Task: estimate the HSE result for cation-substituted wurtzite AlN with 12.5 Mg and 12.5 Zr atoms per 100 cation sites and the dopants filling whole columns normal to the basal plane (fully relaxed Al$_{36}$Mg$_6$Zr$_6$N$_{48}$ supercell, single-domain) (remark: not checked against measurements).
Answer: piezoelectric tensor component e$_{33}$ 2.01 C/m², piezoelectric tensor component e$_{31}$ -0.71 C/m², piezoelectric tensor component e$_{15}$ -0.29 C/m² and piezoelectric modulus e$_{31}$,f of a laterally clamped film -1.53 C/m²

Task: estimate the rev-vdW-DF2 result for cyclo[C(CH2CH3)(SiH2)CHCHCHCH] adsorbed on Ru/Si-terminated CsCl-type RuSi(110).
Answer: longest Si-H bond length in the adsorbate 1.72 Å

Q: What does r²SCAN give for an O atom (of a hydroxyl; neighbours Ga at 1.89 Å (which has 4 O), Zn at 2.02 Å (4 O); H at 0.973 Å; 0.97 Å from the defect) at interstitial H (charge +1; as a hydroxyl; nearest metals Ga at 2.4 Å, Zn at 2.5 Å, Ga at 2.7 Å, Ga at 3.4 Å and Zn at 3.5 Å) in amorphous InGaZnO4 of low density (5.24 g/cm³) (remark: such values missed their lab check; a learned potential made the glass)?
A: The C_Q(¹⁷O) is -6.72 MHz and the asymmetry η$_Q$ of the quadrupole coupling tensor is 0.69.

Q: What does HSE06 on r²SCAN geometries give for an In atom (bonded to 5 O; 2.81 Å from the defect) at interstitial H (charge -1; as a hydroxyl; nearest metals In at 2.6 Å, In at 2.6 Å, In at 2.8 Å, In at 2.9 Å and In at 3.0 Å) in amorphous InGaZnO_x (In/Ga/Zn molar ratio 10/1/1) (remark: such values missed their lab check, which had only other elements; a learned potential made the glass; it may ionize in a larger cell; metals trap two of the electrons, and in HSE06 such forms are almost never as stable as charge +1; includes a lasting rearrangement of the glass)?
A: The ¹¹⁵In C_Q is 167 MHz.

Q: What does BEEF-vdW on rev-vdW-DF2 geometries give for an ordered monolayer of the thiol C11H24S (R-SH → RS* + H*, R = undecyl, H* on a surface anion) on clean alpha-Al$_2$O$_3$ (0001) (coverage 3.41 molecules nm⁻², 2 per surface cell) (remark: this kind of calculation missed its lab check; such changes were mostly too negative)?
A: The change in work function after coating, taken as the vacuum-level step with band bending neglected is 1.02 eV.

Task: estimate the transition-state theory on ωB97M-V//r²SCAN+rVV10 result for the reaction [C6H13S]* + HfCp(NMe2)3 → NMe2* + [C6H13S]Hf(C5H5)(NMe2)2 (HfCp(NMe2)3 = (cyclopentadienyl)tris(dimethylamido)hafnium) at a full inhibitor layer of hexanethiol (bound by HexSH + OH* → C6H13S* + H2O; 4.2 per nm²) on amorphous HfO$_2$ surface with an OH density of 6.7 nm⁻² (A = 1.19 nm², P = 10 Pa) (remark: not checked against measurements; a higher saddle may lie on the way; from a constrained structure, not a true saddle; in the adsorbed product the ligand only bridges to the surface; one patch of a glass that a learned potential made; other bonds change too; the separated products may be too high; with estimated vibrations).
Answer: log10 of the site-normalised net rate (s⁻¹) at 150 °C, parallel reactions not considered -29.8, log10 of the site-normalised net rate (s⁻¹) at 250 °C, parallel reactions not considered -25.4 and log10 of the site-normalised net rate (s⁻¹) at 350 °C, parallel reactions not considered -22.5

Task: estimate the rev-vdW-DF2//r²SCAN+rVV10 result for the reaction N(g) → N(surface) on initially bare Ru(0001), after adsorbing 1.3 N per nm² (0.76 nm² cell) (remark: r2SCAN+rVV10 missed its lab check).
Answer: integral reaction energy at this coverage, averaged from zero coverage -6.42 eV

Q: What does rev-vdW-DF2//r²SCAN+rVV10 give for the reaction Si* + Hhfac(g) → Si(hfac)* + H* (on O) at a top Si atom (originally bonded to 4 O) on amorphous SiO$_2$ with 1.4 free OH groups per square nanometre (surface unit cell of 1.45 nm²) (remark: not checked against measurements; a state may be metastable; one patch of a glass that a learned potential made; the site is in a strained three-membered ring; the surface is metastable, as it has a lower form)?
A: The reaction energy of the ligand uptake step is -1.13 eV.

Q: What does scalar-relativistic r²SCAN give for a neutral Kr atom interacting with a neutral Sb atom in vacuum (energies in the center-of-mass system, collision at zero impact parameter, lowest state found) (remark: not checked against measurements)?
A: The classical turning point at 1000 eV is 0.685 Å and the classical turning point at 3000 eV is 0.4809 Å.

Q: What does PBEsol on rescaled r²SCAN geometries give for N bound to the Ni vacancy in nickel monoaluminide (NiAl) [Pm-3m] (N coordination: 1 Ni + 4 Al, incl. E$_f$(V_Ni) vs. elemental Ni, N source: NH$_3$, H$_2$ released) (remark: not checked against measurements)?
A: The solution energy E$_{sol}$ excluding zero-point energy is 2.72 eV and the zero-point-corrected dissolution energy (zero-point term from r²SCAN) is 2.30 eV.

Q: What does HSE give for monoclinic (P21/c) Hf0.5Zr0.5O2 with La on 3.12% of the cation sites and F on 1.56% of the anion sites (stress-free, one quasi-random Zr16Hf15LaO63F cell)?
A: The mean strain-clamped static permittivity, electronic plus ionic is 18.5, the lowest principal static dielectric constant at constant strain is 15.5, the intermediate principal clamped static permittivity ε^S is 19.2 and the greatest principal value of the static relative permittivity tensor at zero strain change is 20.7.

Q: What does rev-vdW-DF2 with HSE06 band edges give for substitutional iron on the magnesium site in magnesium monoxide (MgO) [Fm-3m] (each chemical potential set to the energy per atom of the pure element) (remark: not checked against measurements)?
A: The formation energy ΔE$_f$ with the Fermi level at the center of the bandgap is 4.24 eV and the favored charge state for the Fermi level at the gap center is 0.00 e.

Q: What does B2GP-PLYP-D3(BJ)//ωB97X-D3(BJ) give for the gas-phase dissociation Mo(NMe2)2 → Mo(NMe2) + NMe2 (remark: not checked against measurements)?
A: The D_0 is 3.32 eV.

Task: estimate the HSE result for oxygen vacancy (V_O) close to the interface between amorphous Al$_2$O$_3$ and amorphous InGaZn$_4$O$_7$ (distance to interface 2 = 5.0 Å, in a-InGaZn$_4$O$_7$, nearest neighbors 1 × Ga, 3 × In, 1 × Zn) (remark: one site in one model; a metastable level; the glass itself may hold the carrier; this method missed its lab check).
Answer: defect level (+1/0) above E$_V$ of a-InGaZn$_4$O$_7$ 2.29 eV, depth of the (+1/0) defect level below the conduction band edge of amorphous InGaZn$_4$O$_7$ 0.18 eV, defect level (+1/0) above E$_V$ of a-Al$_2$O$_3$ 2.53 eV and depth of the (+1/0) defect level below the conduction band edge of amorphous Al$_2$O$_3$ 2.91 eV

Q: What does ωB97X-D3(BJ) give for the activated complex in the gas-phase abstraction reaction of RhCl3 with atomic hydrogen that yields RhCl2 and HCl (doublet path)?
A: The breaking rhodium–chlorine bond distance is 2.29 Å, the MBO of the breaking Rh–Cl bond is 0.74, the length of the developing hydrogen–chlorine bond is 1.64 Å and the Mayer bond order between the bond-forming H and Cl atoms is 0.38.

Task: estimate the r²SCAN on HSE06 geometries result for a vacancy of Si in HfSiO4 [I41/amd] (charge -1, spin 1/2, about C1 symmetry, nucleus: Hf with 8 O at 1.97 to 2.40 Å, 3.2 Å from the atom with the most spin) (remark: the isotropic part lacks core polarization).
Answer: A$_{iso}$(¹⁷⁷Hf) -6.19 MHz and axial part (A∥ − A$_{iso}$)/2 of the ¹⁷⁷Hf hyperfine tensor -0.23 MHz